At the PBE level, In5GaN6 (Cm) shows an average bond length from N to its 4 closest atoms of 2.153 angstrom. According to PBE, Ga4AlPN4 (No. 44) has an average bond length from N to its 4 closest atoms of 1.993 angstrom. According to PBE, In4Ga2PNAs4 (No. 21) has an average bond length from N to its 4 closest atoms of 2.255 angstrom. According to PBEsol, Ga5AlN3As3 (No. 6) has an average bond length from N to its 4 closest atoms of 2.044 angstrom. According to PBE, In2GaAl3P3N3 (No. 8) has an average bond length from N to its 4 closest atoms of 2.045 angstrom and an average bond length from P to its 4 closest atoms of 2.436 angstrom. According to PBEsol, InGaAsN (No. 24) has an average bond length from N to its 4 closest atoms of 2.093 angstrom. At the PBEsol level, InGa2AlP3N (No. 6) shows an average bond length from N to its 4 closest atoms of 2.090 angstrom and an average bond length from P to its 4 closest atoms of 2.379 angstrom.